* Al$_{5}$Ca$_{2}$Ga$_{2}$ (P4/mmm): r2SCAN electron occupation of the 4s subshell per gallium atom 1.1, band center ε_4s − E$_{F}$ of occupied Ga states -7.01 eV, electron occupation of the 4p subshell per gallium atom 2.6, band center ε_4p − E$_{F}$ of occupied Ga states -3.15 eV, electron occupation of the 3p subshell per aluminum atom 2.2, band center ε_3p − E$_{F}$ of occupied Al states -3.12 eV
* Al$_{9}$CaFe (P6$_{3}$/mmc): r2SCAN electron occupation of the 3d subshell per iron atom 7.3, band center ε_3d − E$_{F}$ of occupied Fe states -1.59 eV, electron occupation of the 3p subshell per aluminum atom 2.2, band center ε_3p − E$_{F}$ of occupied Al states -3.68 eV
* Cu10In7 (C2/m): r2SCAN electron occupation of the 3d subshell per copper atom 9.7, band center ε_3d − E$_{F}$ of occupied Cu states -3.42 eV, electron occupation of the 5s subshell per indium atom 1.2, band center ε_5s − E$_{F}$ of occupied In states -5.96 eV, electron occupation of the 5p subshell per indium atom 2.4, band center ε_5p − E$_{F}$ of occupied In states -3.67 eV
* S$_{3}$Y$_{4}$Zn (I4/mmm): r2SCAN electron occupation of the 4d subshell per yttrium atom 2.3, band center ε_4d − E$_{F}$ of occupied Y states -2.80 eV, electron occupation of the 3d subshell per zinc atom 9.9, band center ε_3d − E$_{F}$ of occupied Zn states -7.18 eV, electron occupation of the 3p subshell per sulfur atom 4.7, band center ε_3p − E$_{F}$ of occupied S states -4.92 eV